Task: estimate the r2SCAN result for Mg2HgPb in Fm-3m.
Answer: lowest Γ-point phonon frequency excluding acoustic modes (imaginary reported as negative) 56.01 cm⁻¹

Task: estimate the rVV10 result for Mg2H2O3 in P-3m1 (-1% uniaxial strain along [11-20]).
Answer: lowest Γ-point phonon frequency excluding acoustic modes (imaginary reported as negative) 138.9 cm⁻¹

Q: What does PET-OMat-S (machine-learned potential) give for Nb2VCN2 in Cm?
A: The lowest Γ-point phonon frequency excluding acoustic modes (imaginary reported as negative) is 215.2 cm⁻¹.

Task: estimate the PBEsol result for NbRu2 in P63/mmc.
Answer: lowest Γ-point phonon frequency excluding acoustic modes (imaginary reported as negative) 45.09 cm⁻¹